Calculations on an O atom (bonded to 2 In and 1 Zn; 3.93 Å from the defect) at interstitial H (charge -1; as H on metal; nearest metals Ga at 1.6 Å, Zn at 2.4 Å, Zn at 2.4 Å, Zn at 2.8 Å and In at 3.0 Å) in reduced-density amorphous InGaZnO₄ (ρ = 5.24 g cm⁻³) with r2SCAN (remark: not checked against measurements; a learned potential made the glass; usually not the lowest form at this charge; without the cell's charged background, about 0.2 eV higher per unit of positive charge; with the core hole its sign may differ) yield an initial-state O 1s binding-energy shift (relative to its element's mean in the defect-free film) of 0.11 eV and an initial-state O 1s binding-energy shift (relative to the same atom without the defect) of -0.09 eV.